Simulation summary

formula & case & method & remark & result \\
\hline
loss of one H atom from adsorbed BH$_2$ to the Ru(10$\bar{1}$1) surface, leaving BH* and H* & - & RPBE//rev-vdW-DF2 & - & intrinsic activation energy of the surface step, from the adsorbed reactant 0.04 eV \\
formation of cyclo[CH(Si)CHCHCHCH]* and I* from cyclo[CH(SiI)CHCHCHCH]* on the NiSi(111) facet with Ni/Si termination & - & optB88-vdW//rev-vdW-DF2 & the same calculation in rev-vdW-DF2 missed its lab check; the surface itself rearranges & intrinsic activation energy of the surface step, from the adsorbed reactant 0.27 eV \\
C–C scission step star-C4* → CCC* + C* on the Si-terminated (110) facet of Mo$_3$Si & star-C4: three bare carbon atoms around a fourth & optB88-vdW//rev-vdW-DF2 & the same calculation in rev-vdW-DF2 missed its lab check; the surface itself rearranges & intrinsic activation energy of the surface step, from the adsorbed reactant 0.30 eV \\
dissociation of adsorbed HF into adsorbed F and H on Al/Rh-terminated RhAl(110) & - & RPBE//rev-vdW-DF2 & - & intrinsic activation energy of the surface step, from the adsorbed reactant 0.29 eV; apparent activation energy relative to the gas-phase reactant 0.20 eV \\
AlH(CH$_3$)$_2$F* → AlH(CH$_3$)F* + CH$_3$* on Al-terminated RuAl(100) & - & RPBE//rev-vdW-DF2 & an earlier saddle may be higher & intrinsic activation energy of the surface step, from the adsorbed reactant 0.51 eV \\
scission of surface-bound CH$_2$OH into surface-bound CH$_2$ and OH on Cu(111) & - & RPBE//rev-vdW-DF2 & - & intrinsic activation energy of the surface step, from the adsorbed reactant 1.08 eV \\
the reaction CHCHCHCCH* → CHCHCHC* + CH* on Si-terminated CoSi2(111) & - & rev-vdW-DF2 & this method missed its lab check; the surface itself rearranges & intrinsic activation energy of the surface step, from the adsorbed reactant 2.08 eV \\
loss of one H atom from adsorbed CH$_3$CH$_2$NHCH$_3$ to the Ni(111) surface, leaving CH$_3$NHCH$_2$CH$_2$* and H* & - & r2SCAN+rVV10//rev-vdW-DF2 & the same calculation in rev-vdW-DF2 missed its lab check & intrinsic activation energy of the surface step, from the adsorbed reactant 0.74 eV; apparent activation energy relative to the gas-phase reactant -0.60 eV \\